Simulation summary

Q: What does rev-vdW-DF2 give for the band of the umbrella of CH3 bonded to Al (3 modes per cell) at the reacting site after the step O-SiMe3* + [AlMe2(OiPr)]2 → O-Al2Me3(OiPr)2* + SiMe4 (earlier: SiMe3(NMe2) binds at O-H and loses NMe2 as HNMe2) on α-cristobalite SiO2(101) with 4.9 single silanols per nm² (1.6 nm² cell) (remark: such values missed their lab check in r2SCAN+rVV10; the product may have lower forms)?
A: The mean harmonic wavenumber weighted by IR intensity is 1180 cm⁻¹.